Computed values

orthorhombic In8Ag3Ba3 (space group Immm) by r²SCAN → mean Bader charge (Ba) 1.20 e, mean Bader charge (Ag) -0.44 e, mean Bader charge (In) -0.29 e
Hf3IrAl3Si2 (space group P-62m) by r²SCAN → nearest neighbours (Ir–Al) 2.54 Å, nearest neighbours (Al–Si) 2.55 Å, nearest neighbours (Hf–Ir) 2.79 Å
trigonal InZnAgF6 (space group P-31c) by r²SCAN → mean Bader basin volume (Ag) 20.5 Å³, mean Bader basin volume (Zn) 8.7 Å³, mean Bader basin volume (In) 11.5 Å³, mean Bader basin volume (F) 15.1 Å³
orthorhombic AlY2Te (space group Cmcm) by r²SCAN+rVV10 → shear modulus 40.5 GPa, Young's modulus 101 GPa, Poisson ratio 0.25, density 5.11 g/cm³, hydrostatic bulk modulus 66.9 GPa, universal anisotropy index 0.74
cubic Os4Nd3Ge13 (space group Pm-3n) by r²SCAN → elastic constant (C11) 218 GPa, elastic constant (C12) 77.6 GPa, elastic constant (C44) 67.3 GPa
monoclinic Ca2CN2Cl2 (space group C2/m) by HSE06 → calculated band gap 6.00 eV
rhombohedral Y3S2 (space group R-3m) by r²SCAN → states at the Fermi level per eV per atom of its element (Y 4d) 0.49, states at the Fermi level per eV per atom of its element (S 3p) 0.046
tetragonal CuMg3Y4 (space group P4/mmm) by r²SCAN → electrons per atom (filled shells, Y 4d) 2.4, band centre from the Fermi level (filled shells, Y 4d) -1.29 eV, electrons per atom (filled shells, Cu 3d) 9.7, band centre from the Fermi level (filled shells, Cu 3d) -3.08 eV
V2WCr (space group P4/mmm) by r²SCAN → absorption of a small sphere in water (400 to 700 nm) 8.9 μm²/μm³, absorption of a small sphere in water (700 to 1350 nm) 4.5 μm²/μm³
tetragonal Co2Zr2Hf (space group P4/mbm) by r²SCAN → plasma frequency 2.63 eV, rms Fermi velocity 1.98 ×10⁵ m/s, resistivity times mean free path 15.3 ×10⁻¹⁶ Ω m², lowest plasma frequency 2.06 eV, highest plasma frequency 3.51 eV, resistivity times mean free path along best axis 8.86 ×10⁻¹⁶ Ω m²
monoclinic SrPbO2H2Br2 (space group Cm) by r²SCAN → gap slope with pressure -27.1 meV/GPa, calculated gap slope with log volume 0.76 eV, calculated least direct gap slope with log volume 0.46 eV, hydrostatic bulk modulus 28.0 GPa
orthorhombic AgMg5Y (space group Cmcm) by r²SCAN → mean Bader basin volume (Y) 20.2 Å³, mean Bader basin volume (Mg) 18.5 Å³, mean Bader basin volume (Ag) 46.7 Å³